First-principles data

1. amorphous Si42Ge17Se41: r²SCAN (remark: a learned potential made the glass) static relative permittivity 11.6
2. amorphous SiB₀.₃₂₆C₀.₂₃₉N₀.₆₀₉ (2.865 g/cc): r²SCAN (remark: a learned potential made the glass) static relative permittivity 13.2